Computed values

Task: estimate the r²SCAN+rVV10 on rev-vdW-DF2 geometries result for an ordered monolayer of the phosphonic acid C11H23O3P (R-PO(OH)2 → RPO3H* + ½ H2, R = undec-10-enyl) on adsorbate-free Al(111) surface (4.84 molecules per nm², 1 per cell) (remark: not checked against measurements).
Answer: Φ_bare 4.21 eV

Task: estimate the optB88-vdW on rev-vdW-DF2 geometries result for an ordered monolayer of the thiol C12H10S (R-SH → RS* + ½ H2, R = biphenyl-4-yl) on adsorbate-free Ir(111) surface (5.24 molecules per nm², 2 per cell) (remark: not checked against measurements; noisy by about 0.05 eV).
Answer: Φ_bare 5.77 eV

Q: What does optB88-vdW on rev-vdW-DF2 geometries give for an ordered monolayer of the thiol C10H5F17S (R-SH → RS* + ½ H2, R = 1H,1H,2H,2H-perfluorodecyl) on bare WC(0001), ending in W (2.73 molecules per nm², 1 per cell) (remark: not checked against measurements; noisy by about 0.05 eV)?
A: The Φ_bare is 5.08 eV.

Task: estimate the optB88-vdW on rev-vdW-DF2 geometries result for an ordered monolayer of the phosphonic acid C18H39O3P (R-PO(OH)2 → RPO3* + H2, R = octadecyl) on bare Ru(0001) (3.97 molecules per nm², 1 per cell) (remark: not checked against measurements; noisy by about 0.05 eV).
Answer: Φ_bare 5.32 eV

Task: estimate the r²SCAN+rVV10 on rev-vdW-DF2 geometries result for an ordered monolayer of the carboxylic acid C11H5F17O2 (R-COOH → RCOO* + ½ H2, R = 1H,1H,2H,2H-perfluorodecyl) on bare Cu(110) (3.72 molecules per nm², 2 per cell) (remark: not checked against measurements).
Answer: Φ_bare 4.55 eV

Q: What does optB88-vdW on rev-vdW-DF2 geometries give for an ordered monolayer of the phosphonic acid C10H6F17O3P (R-PO(OH)2 → RPO3H* + ½ H2, R = 1H,1H,2H,2H-perfluorodecyl) on pristine Ta-terminated θ-TaN (0001) surface (2.69 molecules per nm², 1 per cell) (remark: not checked against measurements; noisy by about 0.05 eV)?
A: The Φ_bare is 5.27 eV.

Q: What does optB88-vdW on rev-vdW-DF2 geometries give for an ordered monolayer of the alcohol C4H10O (R-OH → RO* + ½ H2, R = butyl) on bare Ag(111) (5.56 molecules per nm², 2 per cell) (remark: not checked against measurements; noisy by about 0.05 eV)?
A: The Φ_bare is 4.79 eV.

Q: What does optB88-vdW on rev-vdW-DF2 geometries give for an ordered monolayer of the phosphonic acid C18H39O3P (R-PO(OH)2 → RPO3H* + H*, R = octadecyl, H* on a surface anion) on pristine (110) face of RuO2 (3.4 molecules per nm², 2 per cell) (remark: not checked against measurements; r2SCAN+rVV10's magnetism here may be an artefact; noisy by about 0.05 eV)?
A: The Φ_bare is 5.76 eV.